{"compound": "a-InGaZnO4", "system": "O atom (bonded to 1 In, 1 Ga and 1 Zn; to 2 In, 1 Ga and 1 Zn without the defect; 3.12 Å from the defect) at an O vacancy (charge 0; the missing O was bonded to 2 In, 1 Ga and 1 Zn; nearest metals In at 1.9 Å, Zn at 2.0 Å, Ga at 2.0 Å, In at 2.1 Å and Zn at 3.3 Å)", "method": "HSE06 on r²SCAN geometries", "remark": "such values missed their lab check; a learned potential made the glass", "C_Q(¹⁷O) [MHz]": 4.85}
{"compound": "amorphous Ga-Zn oxide (Ga:Zn = 1:1)", "system": "O atom (bonded to 1 Ga and 2 Zn; 2.71 Å from the defect) at an O vacancy (charge +2; the missing O was bonded to 2 Ga and 1 Zn; nearest metals Ga at 1.9 Å, Ga at 2.0 Å, Zn at 2.2 Å, Zn at 3.1 Å and Ga at 3.2 Å)", "method": "LAK on r²SCAN geometries", "remark": "such values missed their lab check; a learned potential made the glass", "C_Q(¹⁷O) [MHz]": 4.39}
{"compound": "amorphous multicomponent oxide with In, Ga and Zn cations in a mole ratio of 1:3:2", "system": "O atom (bonded to 2 In, 1 Ga and 1 Zn; to 1 In, 1 Ga and 1 Zn without the defect; 3.89 Å from the defect) at interstitial H (charge -1; as H on metal; nearest metals Zn at 1.7 Å, In at 1.8 Å, Ga at 2.8 Å, In at 3.2 Å and Zn at 3.2 Å)", "method": "r²SCAN", "remark": "such values missed their lab check; a learned potential made the glass; the structure isn't a minimum in HSE06; usually not the lowest form at this charge", "C_Q(¹⁷O) [MHz]": 3.33, "η (EFG)": 0.69}